DFT results

With PBE, we obtain for orthorhombic CrTiOCl7 (Imm2, no. 44) a density of 1.47 g/cm³, an energy above competing phases of 0 meV/atom and a cohesive energy of 3.65 eV/atom.

Calculations on tetragonal Rb2MgCrF6 (P4/mmm, no. 123) with r²SCAN+U yield a largest atomic moment of 3.17 μB, a magnetisation of 0.00 T and a lead of parallel spins over the best other order of -10 meV per magnetic atom.